Simulation summary

According to r²SCAN, K₂Zn₂O₃ (P2₁/c, #14) has a volumetric mass density of 4.12 g/cc, a ΔE vs. competing phases of 1 meV per atom and a cohesive energy of the solid of 3.43 eV/atom.

According to PBEsol, Mg₃Co₄Si₄ (I4̄3m, #217) has a volumetric mass density of 4.38 g/cc and a density of states at the Fermi level of 0.42 per eV per atom.

According to r²SCAN, Sr₂Pd₁₈Sb₃P₇ (P3m1, #156) has a volumetric mass density of 8.15 g/cc, a ΔE vs. competing phases of 26 meV per atom, a cohesive energy of the solid of 4.23 eV/atom and a density of states at the Fermi level of 0.48 per eV per atom.

At the PBE level, ZrNi2Ge2 (I4/mmm) shows a volumetric mass density of 7.83 g/cc, a ΔE vs. competing phases of 58 meV per atom, a cohesive energy of the solid of 5.19 eV/atom and a density of states at the Fermi level of 0.59 per eV per atom.

According to r²SCAN, Sr5Mg6Hg4P10 (C2/m) has a volumetric mass density of 4.81 g/cc, a ΔE vs. competing phases of 24 meV per atom and a cohesive energy of the solid of 3.10 eV/atom.

According to r²SCAN, LiPdH (P2₁3, #198) has a volumetric mass density of 6.33 g/cc, a ΔE vs. competing phases of 20 meV per atom and a cohesive energy of the solid of 3.07 eV/atom.

According to r²SCAN, NaMo₂S₄ (P2/c, #13) has a volumetric mass density of 4.41 g/cc, a ΔE vs. competing phases of 206 meV per atom, a cohesive energy of the solid of 4.27 eV/atom and a density of states at the Fermi level of 0.46 per eV per atom.

According to r2SCAN+rVV10, Sn2(BF4)IF2 (P1) has a volumetric mass density of 4.30 g/cc, a ΔE vs. competing phases of 28 meV per atom and a cohesive energy of the solid of 4.41 eV/atom.

At the r²SCAN level, KCd₄P₃ (R3̄m, #166) shows a volumetric mass density of 4.92 g/cc, a ΔE vs. competing phases of -32 meV per atom and a cohesive energy of the solid of 2.22 eV/atom.

According to r²SCAN, La₄NiN₄ (I4/mmm, #139) has a volumetric mass density of 6.96 g/cc, a ΔE vs. competing phases of -2 meV per atom, a cohesive energy of the solid of 5.77 eV/atom and a density of states at the Fermi level of 0.28 per eV per atom.

At the r²SCAN level, CsInCl₂F₂ (P4/mmm, #123) shows a volumetric mass density of 3.87 g/cc.

According to r²SCAN, ScCuAsI (P3̄m1, #164) has a volumetric mass density of 5.41 g/cc, a ΔE vs. competing phases of 3 meV per atom and a cohesive energy of the solid of 4.02 eV/atom.